Simulation summary

Compound	Space group	System	Theory	Result
Bi4As2S3	P-3m1, #164	silicon at an interstitial site (Si_i)	the study of a defect (r²SCAN+rVV10, against HSE06's band edges)	ΔHf of the defect at EF = E_VBM + Eg/2 in its most favorable growth limit -1.01 eV; formation energy of the interstitial with the Fermi level at midgap, referenced to the pure element -1.76 eV
V3Si2O8	P21/c, #14	-	r2SCAN	ρ_calc 3.95 g/cm³; decomposition energy (negative if stable) 46 meV/atom; cohesive energy of the solid 6.27 eV atom⁻¹
zircon-type lanthanum vanadate	-	-	r2SCAN	ε∞ 3.91; lowest optical phonon frequency at Γ 84 1/cm; highest phonon frequency at Γ with the non-analytical term correction 942 1/cm
LaMgAl4 (11-24) surface	P6/mmm, #191	-	r2SCAN	E_vac − EF 3.82 eV
Ba7Sr8CaO16	R-3m, #166	-	r²SCAN0	heat of formation -2.84 eV atom⁻¹
La4ThN4	R-3m	-	r2SCAN	V/N 20.9 A^3/atom
Ti4TaAl3	P4/mmm, #123	-	r2SCAN	elongation of the equilibrium crystal shape 1.05; ECS flatness 1; ⟨γ⟩_Wulff 1.96 J m⁻²; formation energy at a particle size of 5 nm -0.078 eV atom⁻¹; particle sphericity from the Wulff construction 0.93
InNb3O9	Cc, #9	neutral niobium vacancy (V_Nb), niobium chemical potential at its upper limit	r2SCAN	formation energy E_f 13.37 eV